{"compound": "cubic aluminium arsenide", "space_group": "F-43m, cubic", "system": "under equibiaxial tensile strain in the (111) plane, relaxed along the normal", "method": "r2SCAN meta-GGA", "Al-As bond length (most elongated bond) under a biaxial strain of 10% [Å]": 2.640, "Al-As bond length (most elongated bond) under a biaxial strain of 12% [Å]": 2.681, "Al-As bond length (most elongated bond) under a biaxial strain of 14% [Å]": 2.722, "Al-As bond length (most elongated bond) under a biaxial strain of 16% [Å]": 2.764, "Al-As bond length (most elongated bond) under a biaxial strain of 18% [Å]": 2.806, "Al-As bond length (most elongated bond) under a biaxial strain of 20% [Å]": 2.849}